tetragonal thallium aluminum telluride TlAlTe2 in I4/mcm / a learned potential, which relaxed it where DFT didn't / volume, as a learned potential alone relaxes it: 29.83 Å³ per atom / formation energy, as a learned potential alone relaxes it: -0.544 eV per atom / energy above rivals, as a learned potential alone relaxes it: -89 meV per atom
orthorhombic potassium silver oxide KAgO2 in Cmcm / the learned potential PET-MAD, at its own relaxed structure and not DFT's / volume, as a learned potential alone relaxes it: 18.62 Å³ per atom / formation energy, as a learned potential alone relaxes it: -0.786 eV per atom / energy above rivals, as a learned potential alone relaxes it: 12 meV per atom
monoclinic cesium copper selenide Cs2Cu3Se4 in C2/m / the learned potential PET-MAD, at its own relaxed structure and not DFT's / volume, as a learned potential alone relaxes it: 26.69 Å³ per atom / formation energy, as a learned potential alone relaxes it: -0.634 eV per atom / energy above rivals, as a learned potential alone relaxes it: 57 meV per atom
monoclinic LiSiBO4 in Pc / a learned potential, which relaxed it where DFT didn't / volume, as a learned potential alone relaxes it: 9.23 Å³ per atom / formation energy, as a learned potential alone relaxes it: -2.826 eV per atom / energy above rivals, as a learned potential alone relaxes it: 100 meV per atom
tetragonal intermetallic MnZnSn in P4/nmm / the learned potential PET-OMATPES, at its own relaxed structure and not DFT's / volume, as a learned potential alone relaxes it: 18.53 Å³ per atom / formation energy, as a learned potential alone relaxes it: -0.089 eV per atom / energy above rivals, as a learned potential alone relaxes it: 37 meV per atom
trigonal magnesium nickel antimonide MgNi2Sb2 in P3m1 / the learned potential PET-OMATPES, at its own relaxed structure and not DFT's / volume, as a learned potential alone relaxes it: 17.82 Å³ per atom / formation energy, as a learned potential alone relaxes it: -0.174 eV per atom / energy above rivals, as a learned potential alone relaxes it: 193 meV per atom
triclinic Ti3Bi2Si2O13 in P1 / a learned potential, which relaxed it where DFT didn't / volume, as a learned potential alone relaxes it: 12.42 Å³ per atom / formation energy, as a learned potential alone relaxes it: -2.662 eV per atom / energy above rivals, as a learned potential alone relaxes it: 85 meV per atom
Li2MgCl4 in P-3m1 / a learned potential, which relaxed it where DFT didn't / volume, as a learned potential alone relaxes it: 20.82 Å³ per atom / formation energy, as a learned potential alone relaxes it: -2.091 eV per atom / energy above rivals, as a learned potential alone relaxes it: 85 meV per atom
orthorhombic ruthenium beryllium silicide RuBeSi in Cmcm / a learned potential, which relaxed it where DFT didn't / volume, as a learned potential alone relaxes it: 11.11 Å³ per atom / formation energy, as a learned potential alone relaxes it: -0.553 eV per atom / energy above rivals, as a learned potential alone relaxes it: 77 meV per atom
orthorhombic potassium manganese copper hydride KMnCuH9 in Amm2 / the learned potential PET-OMATPES, at its own relaxed structure and not DFT's / volume, as a learned potential alone relaxes it: 9.39 Å³ per atom / formation energy, as a learned potential alone relaxes it: -0.046 eV per atom / energy above rivals, as a learned potential alone relaxes it: 57 meV per atom
monoclinic Ti3LiO2N2 in C2/m / the learned potential PET-MAD, at its own relaxed structure and not DFT's / volume, as a learned potential alone relaxes it: 9.16 Å³ per atom / formation energy, as a learned potential alone relaxes it: -2.421 eV per atom / energy above rivals, as a learned potential alone relaxes it: 7 meV per atom
tetragonal intermetallic K3MnHg2Bi3 in P4/nmm / the learned potential PET-OMATPES, at its own relaxed structure and not DFT's / volume, as a learned potential alone relaxes it: 34.13 Å³ per atom / formation energy, as a learned potential alone relaxes it: -0.364 eV per atom / energy above rivals, as a learned potential alone relaxes it: 46 meV per atom